First-principles data

1. InSe (Pnnm): DFT (PBEsol) crystal density 6.303 g/cm^3, mean distance to the closest neighbouring atom 2.646 Å, lattice parameter a 4.468 Å, length of lattice vector b 11.06 Å, lattice parameter c 4.133 Å, average Se-site bond length (3 nearest neighbors) 2.692 Å [experimental value: InSe (rhombohedral, R3m): density 5.59 g/cm³]
2. ordered GaAs<sub>0.75</sub>P<sub>0.25</sub> (Pmm2): DFT (PBEsol) crystal density 5.044 g/cm^3, mean distance to the closest neighbouring atom 2.405 Å, lattice parameter a 3.963 Å, length of lattice vector b 7.927 Å, lattice parameter c 5.603 Å, average P-site bond length (4 nearest neighbors) 2.375 Å
3. InAl2 (P-3m1): DFT (PBE) crystal density 4.583 g/cm^3, mean distance to the closest neighbouring atom 2.923 Å, lattice parameter a 3.064 Å, lattice parameter c 7.520 Å, average In-site bond length (12 nearest neighbors) 3.122 Å
4. ordered In<sub>0.5</sub>Al<sub>0.5</sub>N (P3m1): DFT (PBE) crystal density 5.314 g/cm^3, mean distance to the closest neighbouring atom 1.992 Å, lattice parameter a 3.347 Å, lattice parameter c 16.41 Å, average In-site bond length (4 nearest neighbors) 2.131 Å